At the DD-PBE0 on HSE06 geometries level, the point defect La_Hf in monoclinic hafnium(IV) oxide (charge +1, spin 1, about C1 symmetry) (remark: a lower, rearranged state exists) shows a net unpaired spin on all hafnium atoms combined of -0.06 electrons, a net unpaired spin on all lanthanum atoms combined of 0.04 electrons and a net unpaired spin on all oxygen atoms combined of 2.02 electrons.